First-principles data

Within GFN1-xTB (tight binding), Si5Sn (No. 13) (remark: without LO-TO splitting) is found to have a highest-frequency Γ mode without LO–TO splitting of 470 cm^-1.
A 2D form of GST124 (uniaxial ε = -1% along the shortest lattice translation) was studied in DFT-PBEsol (remark: doubtful), where its CBM depth below vacuum equals 4.64 eV.
CaO6SrZr2 (No. 123) was studied in DFT-r2SCAN, where its E_form equals -3.52 eV per atom.
Ba3Fe2GeO9 (No. 164) was studied in PBEsol+SOC, where its largest local magnetic moment (spin contribution) equals 3.140 μB and its maximum absolute local orbital moment equals 0.019 μB.
Within SevenNet-l3i5 (machine-learned potential), Ag7Cu (No. 139) is found to have a second-order elastic constant C44 of 32.88 GPa, a Poisson's ratio (Voigt–Reuss–Hill average) of 0.389, a polycrystalline longitudinal elastic wave velocity v_l of 3.643 km s⁻¹, a speed of sound (shear waves, polycrystal) of 1.553 km s⁻¹ and a θ_D from elastic constants of 201.8 K.
Within PET-OMat-S+D3(BJ) (machine-learned potential), Ba2O9SrTi3 (No. 8) is found to have a V/N of 12.8 Å3/atom.
In2N4ScY (No. 160) (+3% biaxial strain parallel to (0001), zero out-of-plane strain) was studied in DFT-r2SCAN, where its CBM effective mass equals 0.22 mₑ.
C14H12F4At2N2 (No. 14) was studied in rVV10 (remark: doubtful: two programs disagree under rVV10), where its hole effective mass m_h* harmonically averaged over directions equals 3.583 mₑ.
Ga2LaPt2 (No. 129) was studied in PET-OMAD-S (machine-learned potential) (remark: without LO-TO splitting), where its highest-frequency Γ mode without LO–TO splitting equals 223 cm^-1.
Cl4MoOTl (No. 5) was studied in r2SCAN+rVV10, where its V/N equals 23.4 Å3/atom.
Cu6NiZn (No. 123) was studied in BLYP (remark: doubtful: it includes the strain energy of another functional's geometry), where its E_form equals 0.00 eV per atom.
Within rMS-RPBEl, CuSc6SeTe (No. 189) is found to have a density of electronic states g(E) within roughly 0.4 eV on either side of the Fermi level of 1.038 states/eV per atom.
Within HSE06+D3, CS2 (Cmce) (+4.5% biaxial strain in the (010) plane) is found to have a V/N of 30.7 Å3/atom.
V5W2 (No. 166) was studied in PET-MAD-S 1.6 (machine-learned potential), where its G_VRH equals 48.70 GPa, its VRH Young's modulus equals 133.2 GPa, its second-order elastic constant C11 equals 233.4 GPa, its second-order elastic constant C12 equals 129.3 GPa, its second-order elastic constant C13 equals 141.5 GPa and its second-order elastic constant C33 equals 211.9 GPa.
Within rVV10, Mo4S2Se3Te3 (No. 6) is found to have a bulk modulus K of 48 GPa.
C2Hf3Sb (No. 194) (+1.5% biaxial strain parallel to (0001), zero out-of-plane strain) was studied in SevenNet-l3i5 (machine-learned potential), where its E_strain equals 8.136 meV per atom and its ⟨σ_∥⟩ (tension positive) equals 5.254 GPa.
As3Ga2K2 (No. 14) was studied in GAM, where its hole effective mass m_h* harmonically averaged over directions equals 0.411 mₑ.
Li4UO5 (I4/m) (+0.75% biaxial strain in the (001) plane) was studied in MACE-MPA-0 (machine-learned potential), where its E_strain equals 0.520 meV per atom and its ⟨σ_∥⟩ (tension positive) equals 1.041 GPa.
Sn5SiGe6 (P3m1) (-1% biaxial strain in the (0001) plane) was studied in GFN1-xTB (tight binding), where its E_strain equals 1.998 meV per atom and its ⟨σ_∥⟩ (tension positive) equals -1.109 GPa.
Within BEEF-vdW, GeSeTi (No. 129) ([100] axis strained uniaxially by -0.5%) is found to have an E_strain of 0.242 meV per atom and a uniaxial stress (tension positive) of -0.823 GPa.
Within optPBE-vdW, Br8C10N2 (No. 14) (pressure: 1 GPa) (remark: doubtful) is found to have a hole effective mass m_h* harmonically averaged over directions of 3.474 mₑ.
Bi6Pt4Sr (No. 15) was studied in DFT-r2SCAN, where its V/N equals 27.4 Å3/atom.
Ba4I5Sb (No. 71) (at the lattice parameters of Ba4AsI5) was studied in DFT-HSE06, where its calculated min. direct gap equals 1.876 eV.
Within HSE06+D3, AlSbSe (P21/m) (on the lattice of AlAsSe) is found to have a calculated energy band gap of 1.21 eV.
Within PET-OMat-S (machine-learned potential), AgNi6Au (P4/mmm) (remark: without LO-TO splitting) is found to have a highest-frequency Γ mode without LO–TO splitting of 253 cm^-1.
Within DFT (LDA), Ga7AlSe5S3 (P3m1) (+6.75% shear strain between [1-100] and [11-20]) is found to have a calculated energy band gap of 1.02 eV.
In4SSe2Te (No. 156) was studied in SevenNet-l3i5+D3(BJ) (machine-learned potential), where its E_form equals -0.44 eV per atom.
Mg5STe5Zn (No. 156) was studied in DFT-PBEsol, where its bulk modulus K equals 40 GPa.
Within N12, ordered Sn3.5Si0.5Pb3 (No. 160) (remark: doubtful: it includes the strain energy of another functional's geometry) is found to have an E_form of 0.27 eV per atom.
Within optB88-vdW, CsIrS2 (No. 160) is found to have a hole effective mass m_h* harmonically averaged over directions of 0.945 mₑ, a G_VRH of 41.14 GPa, a VRH Young's modulus of 104.5 GPa, a second-order elastic constant C11 of 152.1 GPa and a second-order elastic constant C12 of 53.35 GPa.
Sc2PSb (P63/mmc) (on the lattice of Sc2PBi) was studied in DFT-PBEsol, where its density of electronic states g(E) within roughly 0.2 eV on either side of the Fermi level equals 0.573 states/eV per atom, its G_VRH equals 30.49 GPa, its VRH Young's modulus equals 80.47 GPa, its second-order elastic constant C11 equals 89.78 GPa, its second-order elastic constant C12 equals 57.47 GPa and its second-order elastic constant C13 equals 65.69 GPa.
Na3O4Pu (No. 69) (+3.6% (001) biaxial strain) was studied in PET-OMat-S (machine-learned potential), where its frequency of the lowest Γ-point optical mode (negative values denote imaginary frequencies) equals 29.62 cm^-1.